First-principles data

Calculations on the gas-phase reaction TeH(NHtBu) → Te + tBuNH2 with PBE0-D3(BJ) yield an imaginary frequency of the transition state (absolute value) of 1493 cm⁻¹, a breaking Te-H bond length in the transition state of 1.746 Å, a breaking Te-N bond length in the transition state of 2.173 Å and a forming N-H bond length in the transition state of 1.506 Å. With r²SCAN, we obtain for an O atom (bonded to 3 Ga; 3.52 Å from the defect) at interstitial H (charge -1; as H on metal; nearest metals In at 2.0 Å, Ga at 2.1 Å, In at 2.2 Å, Ga at 2.6 Å and Ga at 3.0 Å) in amorphous In-Ga-Zn oxide (In:Ga:Zn = 2:2:1) (remark: not checked against measurements; a learned potential made the glass; usually not the lowest form at this charge; without the cell's charged background, about 0.2 eV higher per unit of positive charge; with the core hole its sign may differ) an O 1s BE shift (initial state only) vs. mean O BE of the defect-free film of -0.34 eV and an O 1s binding energy shift without final-state effects, relative to the same atom in the absence of the defect of -0.07 eV.